Computed values

monoclinic WMo7 (P2/m, #10), +1.2% biaxial strain parallel to (100) | LDA | electronic DOS in a window of about ±0.2 eV centered on the Fermi energy 0.637 states/eV per atom | mean biaxial stress (tension positive) 5.143 GPa
Ti3CN2 (Cmcm) | GFN1-xTB (tight binding) | shear sound speed (polycrystalline) 4.709 km s⁻¹ | elastic-constant Debye temperature TD 740.4 K